Calculated properties

r2SCAN+rVV10//rev-vdW-DF2 gives the reaction RhF6* + H* → RhF5* + HF* on Si-terminated MnP-type RhSi(011) (axes b < a < c) (remark: the same calculation in rev-vdW-DF2 missed its lab check; only an estimate, as no saddle converged; further bonds break past the saddle) an activation barrier with respect to the separately adsorbed reactants of 1.10 eV.

r2SCAN+rVV10 predicts that a 6-atom Pd cluster on Cu(111) (lowest flat-lying form) has a d_min(Pd-Pd) in the cluster of 2.68 Å, a minimum distance to surface Cu atoms of 2.43 Å, a sum of the Bader charges of the cluster atoms of -1.02 e, a net Hirshfeld spin moment of the cluster of 0.0 μB and an adhesion energy relative to the free cluster frozen in its supported geometry (positive = bound) of 14.30 eV.

r2SCAN+rVV10 predicts that polar orthorhombic (space group No. 29) Hf0.5Zr0.5O2 co-substituted with Al (6.25% of cation sites) and Ce (3.12% of cation sites) plus compensating O-site vacancies (1.56% of O sites) (fully relaxed, single Zr15Hf14Al2CeO63 SQS) has a CN_eff(Ce) of 5.8, a d_mean(Ce), bond length of 2.240 Å, a CN_eff(O) of 3.3 and a d_mean(O), bond length of 2.119 Å.

scalar-relativistic r2SCAN predicts that a single gas-phase pair of neutral Cl and Ti atoms (state: lowest found, ratio: interaction energy / unscreened nuclear repulsion energy) (remark: not checked against measurements; r2SCAN's free Ti atom has a configuration that isn't the lowest in CCSD(T)) has a screening function φ(1.4 Å) of 0.00299, a screening function φ(1.5 Å) of 0.00163, a screening function φ(1.6 Å) of 0.000597, a screening function φ(1.8 Å) of -0.000763 and a screening function φ(2 Å) of -0.00155.

rev-vdW-DF2//r2SCAN+rVV10 gives the reaction MoCl5 → MoCl4* + Cl* at a full inhibitor layer of aniline (bound by aniline → C6H6N* + ½ H2; 4.3 per nm²) on bare NiAl(110) slab (slab cell with a surface area of 0.92 nm²) (remark: not checked against measurements; the inhibitors move aside, over an unknown barrier) a reaction energy with the products still adsorbed, referenced to the separated reactants of -0.46 eV.

rev-vdW-DF2//r2SCAN+rVV10 predicts that the reaction SiH3Cl(g) → SiH2Cl* + H* (dissociative adsorption; SiH2Cl goes to the Ge atom and H to the Si atom) at the two atoms of one dimer (bare Si and bare Ge) on otherwise H-covered Si(001)-2×1 (2.36 nm² cell) (remark: r2SCAN+rVV10 missed its lab check on barriers) has a ΔE‡ (from the adsorbed state) of 0.25 eV, a saddle-point energy relative to the separated reactants of -0.15 eV and a barrier for the reverse reaction of 1.75 eV.

PBE0-D3(BJ)//ωB97X-D3(BJ) gives the electron-induced dipolar dissociation of gaseous PO2F into O⁻ and POF⁺ (remark: not checked against measurements) a thermochemical threshold at 0 K of 15.08 eV.

r2SCAN+rVV10 gives Sc impurity replacing Hf at the 180° DW on (010) in the polar o-phase (Pca2_1) of Hf0.5Zr0.5O2 (with tetragonal displacements inverted across the wall and no slip of the polar layers, giving local Pbca order, alternating cation planes normal to c, charge state -1, defect occupying (0, 0, 0) in reduced coordinates of the nonpolar parent, 53 Å² of wall per defect, wall motion taking oxygen across the cation plane) (remark: not checked against measurements) a domain-wall motion barrier without the defect, for the same wall area of 0.743 eV.

scalar-relativistic CCSD(T) gives a single gas-phase pair of neutral O and Ir atoms (lowest-lying state found, measured from the free-atom dissociation limit) (remark: not checked against measurements) a pair interaction energy at an interatomic distance of 0.2 Å of 9600.9 eV, a pair interaction energy at an interatomic distance of 0.25 Å of 5914.4 eV, a pair interaction energy at an interatomic distance of 0.3 Å of 3833.7 eV, a pair interaction energy at an interatomic distance of 0.35 Å of 2555.4 eV, a pair interaction energy at an interatomic distance of 0.4 Å of 1765.2 eV and a pair interaction energy at an interatomic distance of 0.45 Å of 1258.2 eV.

a collision-limit estimate on ωB97M(2)//PBE0-D3(BJ) gives the gas-phase reaction BiH2(iBu) → BiH2 + iBu (remark: not checked against measurements) a log10 of the upper limit to the high-pressure-limit rate constant (s⁻¹) at 200 °C of -3.2, a log10 of the upper limit to the high-pressure-limit rate constant (s⁻¹) at 300 °C of 0.6 and a log10 of the upper limit to the high-pressure-limit rate constant (s⁻¹) at 400 °C of 3.3.

harmonic transition-state theory on rev-vdW-DF2 gives CH2C(O)CHC(CH)O* dissociation to CH2C(O)CHC(C)O* + H* at the (10-11) surface of ruthenium (remark: this method missed its lab check on barriers) a log10(kf/s⁻¹) at 200 °C of 9.4, a log10(kf/s⁻¹) at 300 °C of 10.2, a log10(kf/s⁻¹) at 400 °C of 10.7 and a log10 of the reverse rate constant in s⁻¹ at 300 °C, per site at unit coverages of 5.6.

CCSD(T)//ωB97X-D3(BJ) gives the gas-phase dissociative ionization e⁻ + Cu(OMe) → Cu⁺ + OCH3 + 2 e⁻ (remark: not checked against measurements) a thermochemical threshold at 0 K of 10.40 eV.

DFT (LDA) predicts that Sc-substituted perovskite SrTiO3 (1 Sc_Ti + 1 H_i per 8 f.u.) (lowest-energy config. found, stress = 0, SG P1, pseudocubic a ≤ b ≤ c) (remark: not checked against measurements; omits the quantum motion that keeps real SrTiO3 non-polar; includes local shifts around the defects) has an average a-axis polar displacement of titanium atoms of 0.021 Å, a b component of the average Ti polar displacement of 0.017 Å and a mean Ti polar displacement ⟨uc⟩ of 0.057 Å.

transition-state theory on rev-vdW-DF2//r2SCAN+rVV10 predicts that the reaction O-H* + Hf(NMe2)4 → O-Hf(NMe2)3* + HNMe2 (first ligand exchange) on hydroxylated MgO(111), 13.1 bridging OH/nm² (lateral cell area of 0.91 nm²) (remark: r2SCAN+rVV10 missed its lab check on barriers; crowded by its periodic images) has a log10 of the rate constant in s⁻¹ from the adsorbed state at 100 °C of 10.0, a log10 of the rate constant in s⁻¹ from the adsorbed state at 200 °C of 10.4, a log10 of the rate constant in s⁻¹ from the adsorbed state at 300 °C of 10.7 and a log10 of the rate constant in s⁻¹ from the adsorbed state at 400 °C of 10.9.

CCSD(T)//ωB97X-D3(BJ) gives the gas-phase dissociative ionization e⁻ + SnCl(NMe2) → Sn(NMe2) + Cl⁺ + 2 e⁻ (remark: not checked against measurements) a thermochemical threshold at 0 K of 17.01 eV.

DFT (r2SCAN) gives a Ga atom (bonded to 4 O at 1.82 to 1.87 Å) (the higher in coupling of 2 such) in amorphous In-Ga-O with In:Ga = 1:2 (non-defective cell, melt-quench realization 2) (remark: such values missed their lab check; a learned potential made the glass) a nuclear quadrupole coupling constant C_Q of ⁷¹Ga of 12.7 MHz and an asymmetry parameter of the nuclear quadrupole interaction of 0.33.

PW6B95-D3(BJ)//ωB97X-D3(BJ) predicts that the homogeneous gas-phase protolytic reaction between MoOCl3 and HI producing MoOCl2I and HCl (remark: the same calculation in ωB97M-V missed its lab check on activation energies) has a ΔH‡ (298 K, doublet path, vs. separated reactants) of -9.3 kJ/mol.

harmonic transition-state theory on RPBE//rev-vdW-DF2 predicts that the reaction Al(iPr-amd)(C2H5)* → Al(iPr-amd)* + C2H5* on Al-terminated θ-CuAl2(001) (iPr-amd: N,N'-diisopropylacetamidinate) (remark: the saddle has no imaginary mode on a rigid slab) has a log10(kf/s⁻¹) at 200 °C of 1.9, a log10(kf/s⁻¹) at 300 °C of 3.7, a log10(kf/s⁻¹) at 400 °C of 5.0 and a log10 of the reverse rate constant in s⁻¹ at 300 °C, per site at unit coverages of 5.1.

r2SCAN+rVV10 predicts that Na on W's site in free-standing monolayer 2H-WS2 (remark: such values missed their lab check) has a transition level ε(+/0) measured from the VBM of 0.08 eV, a transition level ε(+/0) measured down from the CBM of 1.89 eV, a (+1/0) transition level referenced to vacuum of -5.87 eV, a transition level ε(0/-) measured from the VBM of 1.00 eV, a transition level ε(0/-) measured down from the CBM of 0.98 eV and a (0/-1) transition level referenced to vacuum of -4.95 eV.

r2SCAN+rVV10 gives a (111) SrTiO3/BaTiO3 perovskite SL (2 and 2 cation planes in turn, stress-free, space group Cm, pseudocubic axes a ≤ b ≤ c) (remark: this method missed its lab check; the cell is polar, so this may be a frozen ferroelectric's response; omits the quantum motion that keeps real SrTiO3 non-polar) a soft-mode frequency along the a axis of 101 cm-1, a soft-mode frequency ωs in the b direction of 101 cm-1, a c-axis soft-mode frequency of 109 cm-1, a soft-mode share of the a-axis lattice permittivity of 0.15, a ratio of the soft-mode dielectric strength to the ionic permittivity along b of 0.14 and a soft-mode fraction of the ionic dielectric constant along c of 0.11.

DFT (r2SCAN) gives hexagonal zinc oxide (ZnO) in P63mc (wurtzite, (11-20)[0001] shear, all other stress components relaxed) a length of the most stretched Zn–O bond at 17.5% shear strain of 1.984 Å, a length of the most stretched Zn–O bond at 21% shear strain of 1.989 Å and a length of the most stretched Zn–O bond at 24.5% shear strain of 1.995 Å.

B3LYP-D4/C-PCM with no outer waters predicts that aqueous [Ce(C3H3O4)(OH)(H2O)6]²⁺ (square antiprismatic, singlet, ligand bound by 1 carboxyl O, protonated at carboxyl O; ligand, in any protonation state: malonate) has a distance from the Ce center to the coordinated carboxyl oxygen of 2.288 Å, a bond distance between cerium and the hydroxyl oxygen of 2.063 Å, a shortest Ce–O(water) distance of 2.464 Å and a maximum Ce–O distance to coordinated water of 2.560 Å.

DFT (LDA) gives w-AlN:Sc with Sc at 41.7% of cation sites ((0001)-oriented film at +1% biaxial strain, single Al28Sc20N48 special quasirandom structure, monodomain) (remark: not checked against measurements; functionals disagree widely) a piezoelectric tensor component e33 of 4.19 C m⁻².

DFT-PBEsol predicts that polar orthorhombic (Pca21) Hf0.5Zr0.5O2 with Sc on 6.25% of the cation sites and compensating vacancies on 1.56% of the O sites (clamped to the polar phase's (001) plane at +2% biaxial strain, in its own lowest orientation, one quasi-random Hf15Zr15Sc2O63 cell) (remark: not checked against measurements) has a ΔE relative to the polar Pca2_1 film of -13.3 meV per formula unit.